hybrid DFT (HSE06) run on B2 MnZn (Pm-3m), on the lattice of MnAl (remark: without LO-TO splitting) finished: maximum zone-center phonon frequency (no LO-TO splitting) = 216 cm⁻¹
MS-B86bl run on Sc2ZnTiO6 (R-3, No. 148) finished: calculated smallest valence-to-conduction band gap at the same k-point = 3.317 eV
DFT (PBEsol) run on AcScWO6 (P312, No. 149) finished: ΔHf = -3.06 eV per atom
DFT (r2SCAN) run on TaVSi2Sb2 (P4mm, No. 99) finished: density ρ = 8.525 g cm⁻³, ⟨dNN⟩ = 2.651 Å, cell parameter a = 3.599 Å, c-axis length = 7.994 Å, ⟨d⟩ from the Sb site to its 9 NNs = 2.995 Å
DFT (PBEsol) run on BaSr3Cl4I4 (I4mm) (remark: doubtful: the cell is unstable against strain in DFT) finished: elastic tensor component C11 = 62.12 GPa, elastic tensor component C12 = 12.74 GPa, elastic tensor component C13 = 13.95 GPa, elastic tensor component C33 = 55.55 GPa, elastic tensor component C44 = 6.19 GPa
hybrid DFT (HSE06) run on wurtzite MgTe finished: calculated smallest valence-to-conduction band gap at the same k-point = 3.307 eV [experiment: band gap = 3.49 eV (β, wurtzite, direct)]
PET-MAD-S 1.6 (machine-learned potential) run on L12 ScIr3 finished: average volume per atom = 15.1 Å³/atom
DFT (PBEsol) run on LiInTe2 (R-3m) (remark: without LO-TO splitting) finished: maximum zone-center phonon frequency (no LO-TO splitting) = 235 cm⁻¹